{"formula": "orthorhombic MnAu₅Cu₂", "sg": "Pbam", "case": "neutral manganese antisite on the gold site (Mn_Au) (site 2 of 3), 32-atom supercell, elemental reference states", "xc": "SevenNet-l3i5 (machine-learned potential)", "defect formation energy [eV]": 0.40}